DFT results

Q: What does PBEsol on r2SCAN geometries give for the In_Zr defect in ZrC (Fm-3m) (remark: not checked against measurements)?
A: The solution energy of In relative to bulk In and bulk Zr is 6.09 eV.

Q: What does r2SCAN + Kubo-Greenwood on PBEsol geometries give for randomly distributed substitutional Sn on Si sites in NiSi (Pnma) (24% of Si sites, equivalent to 12.0 per 100 total lattice sites, no thermal vibrations, isotropic average)?
A: The electrical resistivity in the T → 0 limit is 28.4 μΩ cm and the residual resistivity per unit defect concentration is 2.4 μΩ cm per % of sites.

Q: What does BEEF-vdW on rev-vdW-DF2 geometries give for an ordered monolayer of the amine C4H11N (R-NH2 → RNH2*, R = butyl) on clean rutile GeO2 (110) surface (2.8 molecules per square nanometre, with 1 in the computational cell) (remark: not checked against measurements; sensitive to the slab's thickness)?
A: The monolayer formation energy per molecule from the uncoated substrate and the vapor (negative values favorable) is -1.58 eV.

Task: estimate the rev-vdW-DF2 result for CH4 on CH3/Mo(321) at a precoverage of 7.2 CH3/nm² (surface cell area 1.11 nm²) (remark: the search may have missed a lower arrangement of the layer).
Answer: C-H bond length of the adsorbed species 1.10 angstrom

Task: estimate the rev-vdW-DF2 result for the reaction Ru(Me-amd)2(CO)2* → Ru(Me-amd)(CO)2* + Me-amd* on Ru(0001) precovered with 5.0 O per nm² (1.59 nm² cell, Me-amd: N,N'-dimethylacetamidinate).
Answer: Ru-N separation at the saddle point for the dissociating bond 3.06 angstrom, imaginary frequency of the transition state (magnitude, rigid slab) 44 cm-1, net Bader charge on the adsorbate in the activated complex -0.74 e and ZPE difference between transition state and initial state -0.04 eV

Task: estimate the rev-vdW-DF2 result for the reaction CH3CCH* → CH3CC* + H* on Al-terminated NiAl(100) (remark: not checked against measurements).
Answer: energy of reaction with all species adsorbed separately 0.40 eV

Q: What does ωB97M-V/C-PCM//B3LYP-D4 give for the process HOCl + GeH(OH)(SiH3)2 → HCl + GeH(OH)(SiH3)(OSiH3) in the aqueous phase (pure water as a continuum only, non-dissociated solutes at 1 mol/L) (remark: checked against only a few measurements)?
A: The free energy of reaction ΔG_r (T = 25 °C) is -364.5 kJ/mol.

Q: What does HSE06 on r2SCAN geometries give for cubic ZnS (F-43m) with a 3.12% Al fraction on the Zn sublattice (8.0×10²⁰ cm⁻³) (periodic neutral impurities, r2SCAN lattice of the undoped host, spin-orbit coupling neglected) (remark: not checked against measurements)?
A: The rms electron–impurity matrix element times supercell volume at momentum transfer 0.58 Å⁻¹, 1.17 eV from the band edge is 21 eV Å³.